crystal	symmetry	method	result
CrNaGe2Cl8	P-1	HSE06 hybrid DFT	sizes of the largest moments within atomic spheres (Cr) 2.75 μB
PuFeK2O6	Fm-3m	r²SCAN+U	mean Bader charge (K) 0.84 e; mean Bader charge (Fe) 1.96 e; mean Bader charge (Pu) 2.72 e; mean Bader charge (O) -1.06 e
C16H9F4IN4O	P-1	r²SCAN+rVV10	mean Bader basin volume (C) 9.4 Å³; mean Bader basin volume (H) 5.6 Å³; mean Bader basin volume (O) 17.1 Å³; mean Bader basin volume (N) 14.2 Å³; mean Bader basin volume (I) 42.8 Å³; mean Bader basin volume (F) 14.9 Å³
RhInF6	C2/m	r²SCAN with spin–orbit coupling	valence spin splitting 0.00 meV; valence spin splitting coefficient α 0.00 eV Å; conduction spin splitting 0.00 meV; conduction spin splitting coefficient α 0.00 eV Å